DFT results

compound, system, theory, remark, film-center-to-bulk ratio of out-of-plane polarization [%]
ferroelectric Pca2_1 HfO2(001) film sandwiched between W(110) electrodes under short-circuit conditions, "8 cation planes thick, bcc W strained to fit the film, abrupt single-domain model, polarization counted from cubic fluorite, with 1/2 N added for each outermost cation at its top interface, polarized away from the top interface", r2SCAN+rVV10, not checked against measurements, 105